Calculated properties

* Mg₄Sr₄SiGe₃ (Pm): LDA formation energy referenced to the Pnma phases of SrMgSi and SrMgGe -0.006 meV atom⁻¹